Calculations on a substitutional La impurity at the Zr site in tetragonal zirconia with hybrid DFT (HSE06) (remark: this charge state isn't settled) yield a minimum La–O interatomic distance in charge state +1 of 2.31 Å, an off-centre displacement of the La atom at charge +1 of 0.08 Å, a minimum La–O interatomic distance in charge state -1 of 2.33 Å and an off-centre displacement of the La atom at charge -1 of 0.00 Å. With DD-RSH-CAM, we obtain for a substitutional La impurity at the Y site in bixbyite yttrium oxide (on the 8a site with 6 O neighbours at a mean 2.28 Å) (remark: this charge state isn't settled) a minimum La–O interatomic distance in charge state -2 of 2.40 Å and an off-centre displacement of the La atom at charge -2 of 0.17 Å. With hybrid DFT (HSE06), we obtain for a substitutional La impurity at the Cu site in cuprite cuprous oxide a minimum La–O interatomic distance in charge state +2 of 2.26 Å, an off-centre displacement of the La atom at charge +2 of 0.95 Å, a minimum La–O interatomic distance in charge state +1 of 2.28 Å and an off-centre displacement of the La atom at charge +1 of 0.90 Å. With DFT (r2SCAN), we obtain for La on Si's site in Si2ON2 [Cmc21] a minimum La–O interatomic distance in charge state 0 of 2.13 Å, an off-centre displacement of the La atom at charge 0 of 1.89 Å, a minimum La–O interatomic distance in charge state -1 of 2.16 Å, an off-centre displacement of the La atom at charge -1 of 0.92 Å, a minimum La–O interatomic distance in charge state -2 of 2.28 Å and an off-centre displacement of the La atom at charge -2 of 0.90 Å. With hybrid DFT (HSE06), we obtain for a substitutional La impurity at the Ga site in rhombohedral indium gallium zinc oxide [R3m] a minimum La–O interatomic distance in charge state +1 of 2.21 Å, an off-centre displacement of the La atom at charge +1 of 0.15 Å, a minimum La–O interatomic distance in charge state 0 of 2.21 Å and an off-centre displacement of the La atom at charge 0 of 0.10 Å. Calculations on a substitutional La impurity at the Si site in zircon-type hafnium silicate with DD-RSH-CAM yield a minimum La–O interatomic distance in charge state 0 of 2.10 Å, an off-centre displacement of the La atom at charge 0 of 0.65 Å, a minimum La–O interatomic distance in charge state -1 of 2.14 Å and an off-centre displacement of the La atom at charge -1 of 0.59 Å.